r²SCAN predicts that Yb2Ni21B6 in Fm-3m, cubic has an average partial charge on ytterbium by Bader partitioning of 1.38 e, an average partial charge on nickel by Bader partitioning of -0.04 e and an average partial charge on boron by Bader partitioning of -0.31 e.
r2SCAN shifted to the HSE06 gap predicts that AuAsP2O8 in C2/m, monoclinic has a long-wavelength refractive index of 1.73, an ε_∞ of 2.99, an index of refraction at 589 nm of 1.76, a static electronic birefringence of 0.080, a birefringence Δn at 589 nm of 0.102 and an Abbe coefficient of 26.
r²SCAN predicts that FrY(CO3)2 in C2/c, monoclinic has a hole eff. mass (17° from [101]) of 1.5 m0, an effective hole mass parallel to b of 4.2 m0 and a hole eff. mass (5° from [10−1]) of 16 m0.
r2SCAN shifted to the HSE06 gap gives CsK2CuO2 in I4/mmm, tetragonal an ordinary refractive index at 589 nm of 1.87 and a n (E ∥ c, λ = 589 nm) of 1.93.
r²SCAN gives Nb5Ge2Sb in I4/mcm, tetragonal a Nb-4d N(E_F) per eV per Nb atom of 0.74, a Ge-4s N(E_F) per eV per Ge atom of 0.005, a Ge-4p N(E_F) per eV per Ge atom of 0.10, a Sb-5s N(E_F) per eV per Sb atom of 0.010 and a Sb-5p N(E_F) per eV per Sb atom of 0.068.
r²SCAN gives Ni2PtCu2Ga2 in C2/m, monoclinic a magnitude of e²qQ/h at the Cu site of 12.0 MHz, a highest Cu NQR frequency of 6.08 MHz, an electric field gradient V_zz at Ga of -2.24 ×10²¹ V/m², a Ga-site field-gradient asymmetry parameter of 0.78, a magnitude of e²qQ/h at the Ga site of 9.28 MHz and a highest Ga NQR frequency of 5.09 MHz.
r²SCAN predicts that Sr6Au2N in P21/c, monoclinic has a mean Sr Bader volume of 26.5 Å^3, a mean Au Bader volume of 61.4 Å^3 and a mean N Bader volume of 22.1 Å^3.
r²SCAN gives CrRhPt4 in Fddd, orthorhombic a total magnetic moment per atom of 0.00 μB/atom.
r²SCAN predicts that ZrFeNiAl in F-43m, cubic has a largest on-site spin moment (sphere-integrated) of 1.74 Bohr magnetons.
r2SCAN+rVV10 gives Tl2SI6 in Fm-3m, cubic a nearest-neighbour S–I distance of 2.72 angstrom and a nearest-neighbour Tl–I distance of 3.87 angstrom.
r²SCAN predicts that TaRhSn in F-43m, cubic has an atomic volume of 19.4 Å^3/atom.
r²SCAN gives Sc2PtZn in P4/mmm, tetragonal a N(E_F) including spin-orbit coupling of 0.54 per eV per atom and a cohesive energy with SOC of 4.53 eV per atom.
r2SCAN shifted to the HSE06 gap predicts that SrGa4S7 in Pmn21 has an index of refraction for a-polarized light (589 nm) of 2.41, an index of refraction for b-polarized light (589 nm) of 2.35 and a n (E ∥ c, λ = 589 nm) of 2.33.
r²SCAN gives TiSnBi in Fddd, orthorhombic a worst-axis resistivity scaling figure of merit ρ_0 × λ of 29.7 ×10⁻¹⁶ Ω m².
r²SCAN predicts that MoFe2GaN in P4/mmm, tetragonal has a colour parameter L* of 78, a colour parameter a* of 2, a b* value of 0.00 and a C* (CIELAB color) of 2.
r2SCAN+U gives Ti2O3F in Pnnm a mean Ti Bader volume of 7.2 Å^3, a mean O Bader volume of 12.3 Å^3 and a mean F Bader volume of 12.1 Å^3.
r²SCAN gives MoCoZn in I4mm a magnitude of e²qQ/h at the Co site of 13.2 MHz, a highest Co NQR frequency of 2.78 MHz, an electric field gradient V_zz at Zn of -1.08 ×10²¹ V/m², a Zn-site field-gradient asymmetry parameter of 0.00, a magnitude of e²qQ/h at the Zn site of 3.18 MHz and a highest Zn NQR frequency of 0.955 MHz.
r²SCAN gives Ca8In2Al in Immm, orthorhombic a plasma energy of 1.85 eV, a v_F,rms of 3.40 ×10⁵ m/s, a ρ_0 × λ of 52.4 ×10⁻¹⁶ Ω m², a smallest intraband plasma frequency of 1.32 eV, a maximum plasma frequency of 2.29 eV and a product of bulk resistivity and mean free path (ρ_0λ) along the optimal axis of 36.0 ×10⁻¹⁶ Ω m².
r2SCAN+rVV10 predicts that In2GeSe4 in C2/m, monoclinic has a stiffness coefficient c11 of 78.8 GPa, a stiffness coefficient c12 of 39.1 GPa, a stiffness coefficient c13 of 36.2 GPa, a stiffness coefficient c22 of 92.8 GPa, a stiffness coefficient c23 of 24.9 GPa and a stiffness coefficient c33 of 103 GPa.
r²SCAN gives NdMoO4Br in P-1, triclinic an a-axis hole effective mass of 0.57 m0.
r²SCAN predicts that La2MgRh3Sb4 in P-4m2 has a magnitude of e²qQ/h at the Mg site of 1.46 MHz and a highest Mg NQR frequency of 0.438 MHz.
r2SCAN shifted to the HSE06 gap gives CaZnIrO5 in C2/c, monoclinic an index of refraction for b-polarized light (589 nm) of 3.35, a 589 nm index of refraction with vibration direction nearly normal to (001) of 3.95 and an index of refraction at 589 nm along a principal axis tilted 3° from a of 4.04.
r²SCAN gives AlGe in Cm, monoclinic an Al 3p orbital occupancy per atom of 1.8, a band center ε_3p − E_F of occupied Al states of -4.84 eV, a Ge 4s orbital occupancy per atom of 1.4, a band center ε_4s − E_F of occupied Ge states of -8.52 eV, a Ge 4p orbital occupancy per atom of 2.9 and a band center ε_4p − E_F of occupied Ge states of -3.28 eV.
r²SCAN predicts that Sc6C2O3N in C2/m, monoclinic has a real part of the relative permittivity at 633 nm of 6.2 and an ε″(633 nm) of 2.0.
HSE gives η-Hf3N2 in R-3m a calculated bandgap energy of 0.00 eV.
r²SCAN predicts that Sr3Sc4O9 in R3, rhombohedral has a stiffness coefficient c15 of -0.1 GPa.
r2SCAN+rVV10 predicts that CaIn2As2 in P63/mmc, hexagonal has a stiffness coefficient c11 of 106 GPa, a stiffness coefficient c12 of 30.4 GPa, a stiffness coefficient c13 of 30.5 GPa, a stiffness coefficient c33 of 102 GPa and a stiffness coefficient c44 of 30.7 GPa.
r2SCAN+U predicts that Li4CoMn3O8 in C2/m has a m_e* (DOS) of 1.5 m0, an electron effective density of states (Nc) at 300 K of 4.6e+19 cm^-3, an energy separation to the next conduction band of the same spin of 0.58 eV, an energy offset to the CBM of the other spin channel of 1.07 eV, an effective mass of holes of 1.9 m0 and a m*_DOS,h of 1.3 m0.
r²SCAN predicts that KLi4Ag3F12 in Im-3, cubic has a total magnetic moment per atom of 0.10 μB/atom.
r²SCAN gives Ca3Au7Sn2Ge2 in Imm2, orthorhombic an electric field gradient V_zz at Sn of 11.1 ×10²¹ V/m², a Sn-site field-gradient asymmetry parameter of 0.70, an electric field gradient V_zz at Ge of -3.63 ×10²¹ V/m², a Ge-site field-gradient asymmetry parameter of 0.83, a magnitude of e²qQ/h at the Ge site of 17.2 MHz and a highest Ge NQR frequency of 2.70 MHz.
r²SCAN gives Ba8CuAg2 in C2/m, monoclinic a nearest-neighbour Ba–Ag distance of 3.40 angstrom and a nearest-neighbour Ba–Cu distance of 3.44 angstrom.
r²SCAN gives HoWB4 in Pbam, orthorhombic (remark: 4f levels left out) a hull distance of 0.0 meV atom⁻¹, a mass per unit volume of 10.35 g/cm^3 and a formation energy with SOC of -0.650 eV per atom.